Simulation summary

We ran DFT-r2SCAN on dilute-limit As incorporation in tetragonal Ta5Si3 (remark: it replaces Si; with a chemical potential of -1.54 eV for the replaced atom) and found that its solution energy relative to the elemental solute is -0.82 eV.
When a niobium substitutional on hafnium in monoclinic Bi6HfO8(PO4)2 (C2) is calculated with DFT-HSE06 (remark: further charges may be stable), the donor level (+/0) above Ev is 3.17 eV, the donor level (+/0) below Ec is 0.95 eV, the transition level (0/3-) above Ev is 4.02 eV and the transition level (0/3-) below Ec is 0.10 eV.
When the (0001) rhombohedral K2SrCr2O8 surface (R-3m) (K termination above 3 O, from the bulk band edges) is calculated with DFT-r2SCAN, the IP is 5.29 eV.
When an electron trapped by its own lattice distortion in orthorhombic SiO2 (C2221) is calculated with DFT-r2SCAN (remark: no self-trapped carrier was found), the energy gain of the trapped state over the delocalized state is 0.00 eV.